crystal  symmetry  case  functional  distance from the Cd atom to its nearest neighbour, P (charge 0) [Å]  displacement of the Cd atom from the lattice site (charge 0) [Å]  distance from the Cd atom to its nearest neighbour, P (charge -1) [Å]  displacement of the Cd atom from the lattice site (charge -1) [Å]
ordered In0.25Al0.75P  P-43m, No. 215  Cd_In, atomically ordered alloy  r2SCAN  2.51  0.05  2.53  0.00